Calculated properties

Q: What does PET-MAD-S 1.6 (machine-learned potential) give for a neutral Ba vacancy (next to 4 Ba and 8 Sr) in Ba5Sr5Mg2 (C2/m) (36-atom cell, from the pure elements)?
A: The formation energy is 0.92 eV.

Q: What does SG4 give for a neutral Ge-on-Sn antisite (site 2 of 2) in Sn3Ge2Se10 (P-1) (30-atom cell, from the pure elements) (remark: doubtful: it includes the strain energy of another functional's geometry)?
A: The formation energy is 0.76 eV.

Task: estimate the SCAN+rVV10 result for a neutral Zr-site vacancy in zirconium tin platinum sulfide ZrSnPtS6 (Cm, monoclinic) (36-atom host supercell, chemical potentials taken from the elemental phases) (remark: doubtful: it includes the strain energy of another functional's geometry).
Answer: formation energy 8.41 eV

Task: estimate the MACE-MPA-0+D3(BJ) (machine-learned potential) result for neutral interstitial O in TlCdAsBr6 (P312, trigonal) (27-atom host supercell, chemical potentials taken from the elemental phases).
Answer: formation energy -0.10 eV

Q: What does DFT-LDA give for neutral interstitial Cu in Si2GeSn (P1, triclinic) (32-atom host supercell, chemical potentials taken from the elemental phases) (remark: doubtful: it includes the strain energy of another functional's geometry)?
A: The formation energy is 1.12 eV.

Task: estimate the HSE result for neutral antisite Ta on the Hf sublattice in hafnium tantalum carbide HfTa3C4 (Cmmm, orthorhombic) (32-atom host supercell, chemical potentials taken from the elemental phases) (remark: doubtful: it includes the strain energy of another functional's geometry).
Answer: formation energy 0.91 eV

Task: estimate the GGA-PBEsol result for a neutral Nb-site vacancy in potassium aluminum niobium oxide KAl2NbO6 (C2/c, monoclinic) (40-atom host supercell, chemical potentials taken from the elemental phases) (remark: doubtful: the cell isn't fully relaxed).
Answer: formation energy 15.85 eV

Task: estimate the DFT-LDA result for a neutral Cu-on-Ge antisite in Cu2GeSTe2 (Cm) (30-atom cell, from the pure elements) (remark: doubtful: it includes the strain energy of another functional's geometry).
Answer: formation energy 0.39 eV

Q: What does MACE-MPA-0 (machine-learned potential) give for a neutral S vacancy (next to 1 Ta and 2 W) in a sheet of TaW2SnS8 (36-atom cell, from the pure elements)?
A: The formation energy is 2.70 eV.

Task: estimate the HSE result for a neutral Hf vacancy (site 3 of 3) in Hf3Zr2TaN6 (P3m1) (48-atom cell, from the pure elements) (remark: doubtful: it includes the strain energy of another functional's geometry).
Answer: formation energy 2.47 eV

Task: estimate the rVV10 result for a neutral Cs-site vacancy in cesium silver fluoride CsAgF3 (Cmmm, orthorhombic) (30-atom host supercell, chemical potentials taken from the elemental phases) (remark: doubtful: it includes the strain energy of another functional's geometry).
Answer: formation energy 5.50 eV

Q: What does HSE06+D3(BJ) give for a neutral S-site vacancy (site 3 of 4) in hafnium zirconium tantalum sulfide Hf2ZrTaS8 (P2/m, monoclinic) (24-atom host supercell, chemical potentials taken from the elemental phases) (remark: doubtful: it includes the strain energy of another functional's geometry)?
A: The formation energy is 4.81 eV.